- TiNbSiGe (space group Cm, monoclinic), (010) face, t$_{film}$ = 3.6 Å: revPBE (remark: doubtful: it includes the strain energy of another functional's geometry) specific surface energy 1.49 J m⁻²
- Cu3Au-type VPt$_3$, (111) face, t$_{film}$ = 6.8 Å: r2SCAN (remark: doubtful: it includes the strain energy of another functional's geometry) specific surface energy 1.95 J m⁻²
- rock-salt ZrN, (110) face, t$_{film}$ = 4.8 Å: SevenNet-l3i5 (machine-learned potential) specific surface energy 2.45 J m⁻²
- Mn$_3$Pt (space group P6$_3$/mmc, hexagonal), (10-10) face, t$_{film}$ = 8.9 Å: LDA (remark: doubtful) specific surface energy 3.10 J m⁻²
- ordered Zr$_{0.5}$Ti$_{0.5}$O$_2$ (space group C2/m, monoclinic), (100) face, t$_{film}$ = 10.4 Å: SevenNet-l3i5 (machine-learned potential) specific surface energy 0.72 J m⁻²
- Cu$_2$O (space group Pn-3m, cubic), (111) face, t$_{film}$ = 9.8 Å: PET-OMAD-S (machine-learned potential) specific surface energy 0.85 J m⁻²
- ordered NiGe$_{0.5}$Si$_{0.5}$ (space group Pmc2$_1$, orthorhombic), (010) face, t$_{film}$ = 5.7 Å: LDA (remark: doubtful: it includes the strain energy of another functional's geometry) specific surface energy 2.30 J m⁻²
- clinopyroxene MgGeO$_3$ (space group C2/c, monoclinic), (001) face, t$_{film}$ = 7.7 Å: PET-MAD-S 1.6 (machine-learned potential) specific surface energy 1.47 J m⁻²